Simulation summary

Within TASK, Ca4ZnO5 [I4] is found to have a calculated TASK lowest direct band gap minus fundamental band gap of 0.10 eV.

Within TASK, AgAsO2 [Pna21] is found to have a calculated TASK lowest direct band gap minus fundamental band gap of 0.00 eV.

Within TASK, β-GaS [P63/mmc] is found to have a calculated TASK lowest direct band gap minus fundamental band gap of 0.50 eV.

monoclinic ZnMoO4 was studied in TASK, where its calculated TASK lowest direct band gap minus fundamental band gap equals 0.06 eV.

Zn4OS3 [P-43m] was studied in TASK, where its calculated TASK lowest direct band gap minus fundamental band gap equals 0.00 eV.

Within TASK, chalcopyrite AgGaS2 is found to have a calculated TASK lowest direct band gap minus fundamental band gap of 0.00 eV.

RbAgHfSe3 [Cmcm] was studied in TASK, where its calculated TASK lowest direct band gap minus fundamental band gap equals 0.00 eV.

KLa2NbO6 [C2/m] was studied in TASK, where its calculated TASK lowest direct band gap minus fundamental band gap equals 0.02 eV.

CsW(PO4)2 [C2/m] was studied in TASK, where its calculated TASK lowest direct band gap minus fundamental band gap equals 0.22 eV.

SrZrN2 [R-3m] was studied in TASK, where its calculated TASK lowest direct band gap minus fundamental band gap equals 0.52 eV.

Within TASK, antifluorite Be2C is found to have a calculated TASK lowest direct band gap minus fundamental band gap of 3.82 eV.

LiBaAs [P-6m2] was studied in TASK, where its calculated TASK lowest direct band gap minus fundamental band gap equals 0.00 eV.

ordered Mg0.25Zn0.75S [P-43m] was studied in TASK, where its calculated TASK lowest direct band gap minus fundamental band gap equals 0.00 eV.

NaBa3Ti5Ta3O21 [Cmc21] was studied in TASK, where its calculated TASK lowest direct band gap minus fundamental band gap equals 0.00 eV.

Li2MgGeO4 [Pmn21] was studied in TASK, where its calculated TASK lowest direct band gap minus fundamental band gap equals 0.04 eV.

SnGeO3 [R-3] was studied in TASK, where its calculated TASK lowest direct band gap minus fundamental band gap equals 0.97 eV.

Within TASK, GaTe [R3m] is found to have a calculated TASK lowest direct band gap minus fundamental band gap of 0.52 eV.

Ca3GaN3 [P63/m] was studied in TASK, where its calculated TASK lowest direct band gap minus fundamental band gap equals 0.22 eV.

Cu2MgSiSe4 [Pmn21] was studied in TASK, where its calculated TASK lowest direct band gap minus fundamental band gap equals 0.00 eV.

Within TASK, I-Cu2WSe4 is found to have a calculated TASK lowest direct band gap minus fundamental band gap of 0.18 eV.

chalcopyrite AgGaSe2 [I-42d] was studied in TASK, where its calculated TASK lowest direct band gap minus fundamental band gap equals 0.00 eV.

Ga2SiS [I-42d] was studied in TASK, where its calculated TASK lowest direct band gap minus fundamental band gap equals 0.23 eV.

Within TASK, Rb2SiP2 [Ibam] is found to have a calculated TASK lowest direct band gap minus fundamental band gap of 0.59 eV.

Within TASK, ordered Cd0.6Zn0.4Te0.2Se0.8 [C2] is found to have a calculated TASK lowest direct band gap minus fundamental band gap of 0.00 eV.